Calculated properties

Formula & Space group & Method & Remark & Mn$_{3}$Sn–Fe$_{3}$Sn mixing energy (P63/mmc endmembers as reference) [meV atom⁻¹] \\
\hline
SnFeMn$_{2}$ & Cmcm, orthorhombic & OFR2 & doubtful: it includes the strain energy of another functional's geometry & -5.477 \\